Simulation summary

1. CaY2Se4 (Pnma): DFT-HSE06 calculated band gap 1.94 eV
2. MnPd5Sn3 (P63/mcm): DFT-r2SCAN states at the Fermi level 0.28 per eV per atom
3. Ca2Pd2Pt4P (I4/mmm): DFT-r2SCAN mean interband ε2 from 800 to 2500 nm 44
4. NH4Co(HCO2)Cl2 (C2/c): DFT-HSE06 sizes of the largest moments within atomic spheres (Co) 2.60 μB
5. C18H32N8O2 (P-1): DFT-HSE06 calculated least direct gap 3.65 eV, calculated band gap with spin-orbit coupling 3.63 eV
6. TmRu2 (P63/mmc): DFT-r2SCAN interband ε2 (3 eV) 20, interband ε2 (5 eV) 7.4
7. C6H8O3 (P21/c): DFT-HSE06 calculated band gap 5.27 eV
8. La6Ag2N (P21/c): DFT-r2SCAN nearest neighbours (La–N) 2.54 Å, nearest neighbours (La–Ag) 3.10 Å
9. MoB3 (R-3m): DFT-r2SCAN mean Bader charge (Mo) 1.20 e, mean Bader charge (B) -0.40 e
10. AgPuH2Br8 (P-1): r2SCAN+rVV10 mean Bader basin volume (Ag) 18.0 Å³, mean Bader basin volume (Pu) 18.8 Å³, mean Bader basin volume (H) 5.1 Å³, mean Bader basin volume (Br) 36.0 Å³
11. La6Ir3As (P21/m): DFT-r2SCAN nearest neighbours (La–Ir) 2.78 Å, nearest neighbours (La–As) 3.14 Å
12. MgCrSn4 (I4/mcm): DFT-r2SCAN mean Bader basin volume (Mg) 6.7 Å³, mean Bader basin volume (Cr) 15.8 Å³, mean Bader basin volume (Sn) 29.2 Å³
13. Ni2(TeO3)Cl2 (P21/m): DFT-HSE06 calculated band gap 3.72 eV
14. Mg4Ag2In3 (P-1): DFT-r2SCAN resistivity times mean free path along worst axis 13.9 ×10⁻¹⁶ Ω m²
15. VRhZn (P4/nmm): DFT-r2SCAN states at the Fermi level per eV per atom of its element (V 3d) 0.89, states at the Fermi level per eV per atom of its element (Rh 4d) 0.37, states at the Fermi level per eV per atom of its element (Zn 3d) 0.003
16. ZrAu4Zn3 (R-3m): DFT-r2SCAN reflectance (450 nm) 58 %, reflectance (550 nm) 52 %, reflectance (633 nm) 60 %, reflectance (650 nm) 62 %